Computed values

Cu migration along the Σ5 (210)[001] symmetric tilt grain boundary in fcc Rh by r2SCAN (remark: this method missed its lab check) => activation enthalpy of diffusion in the [001] direction, including any defect formation enthalpy 1.60 eV, activation enthalpy of diffusion in the [1-20] direction, including any defect formation enthalpy 2.09 eV, activation energy in the easiest direction minus the bulk value -1.84 eV, Ea,gb(min) − Ea,bulk + ΔE_seg -2.04 eV
O diffusion along the Σ13 (431)[-111] symmetric tilt grain boundary in fcc Cu by r2SCAN (remark: this method missed its lab check) => activation enthalpy of diffusion in the [-111] direction, including any defect formation enthalpy 0.62 eV, activation enthalpy of diffusion in the [2-57] direction, including any defect formation enthalpy 1.02 eV, activation energy in the easiest direction minus the bulk value 0.02 eV, Ea,gb(min) − Ea,bulk + ΔE_seg -1.19 eV
N diffusion along the coincidence interface of W(001) with TiN(001), 8:9 surface unit cells, twist angle 45°, in-plane strain in TiN of -0.2% and -0.2% by PBEsol (remark: the same calculation in r2SCAN missed its lab check; an idealized interface; metastable, as the host can rebuild around the defect) => activation enthalpy of diffusion in the [010] direction, including any defect formation enthalpy 2.37 eV, activation enthalpy of diffusion in the [-100] direction, including any defect formation enthalpy 2.37 eV, activation energy in the easiest direction minus the bulk value 1.61 eV, Ea,gb(min) − Ea,bulk + ΔE_seg -1.65 eV
Sb diffusion along the coincidence interface of Rh(111) with Al-terminated α-Al2O3(0001), matched at 3:1 surface cells, rotated by 30°, Al2O3 strained by -2.2% and -2.2% by r2SCAN (remark: this method missed its lab check; an idealized interface; the cell's two interfaces act on each other across the thin layer) => activation enthalpy of diffusion in the [-101] direction, including any defect formation enthalpy 2.44 eV, activation enthalpy of diffusion in the [1-21] direction, including any defect formation enthalpy 2.44 eV, activation energy in the easiest direction minus the bulk value -0.92 eV, Ea,gb(min) − Ea,bulk + ΔE_seg -1.85 eV
diffusion of tungsten along the Σ3 (111)[1-10] symmetrical tilt grain boundary in body-centered cubic molybdenum by RPBE (remark: the same calculation in r2SCAN missed its lab check) => activation enthalpy of diffusion in the [1-10] direction, including any defect formation enthalpy 2.27 eV, activation enthalpy of diffusion in the [11-2] direction, including any defect formation enthalpy 2.27 eV, activation energy in the easiest direction minus the bulk value -1.94 eV, Ea,gb(min) − Ea,bulk + ΔE_seg -1.94 eV
molybdenum diffusion along the (10-13)[1-210] symmetric tilt grain boundary in hexagonal close-packed ruthenium by r2SCAN (remark: this method missed its lab check) => activation enthalpy of diffusion in the [1-210] direction, including any defect formation enthalpy 3.26 eV, activation enthalpy of diffusion in the [30-3-2] direction, including any defect formation enthalpy 4.79 eV, activation energy in the easiest direction minus the bulk value -2.00 eV, Ea,gb(min) − Ea,bulk + ΔE_seg -2.27 eV
grain boundary diffusion of O along the Σ3(112)[1-10] symmetric tilt boundary of fcc Ir by r2SCAN (remark: this method missed its lab check) => activation enthalpy of diffusion in the [1-10] direction, including any defect formation enthalpy 1.17 eV, activation enthalpy of diffusion in the [11-1] direction, including any defect formation enthalpy 1.84 eV, activation energy in the easiest direction minus the bulk value -1.69 eV, Ea,gb(min) − Ea,bulk + ΔE_seg -2.34 eV
S diffusion along the coincidence interface of Rh(111) with N-terminated TiN(111), matched at 16:13 surface cells, rotated by 13.9°, TiN strained by -0.4% and -0.4% by r2SCAN (remark: this method missed its lab check; an idealized interface) => activation enthalpy of diffusion in the [-101] direction, including any defect formation enthalpy 1.43 eV, activation enthalpy of diffusion in the [1-21] direction, including any defect formation enthalpy 1.43 eV, activation energy in the easiest direction minus the bulk value -0.74 eV, Ea,gb(min) − Ea,bulk + ΔE_seg -2.04 eV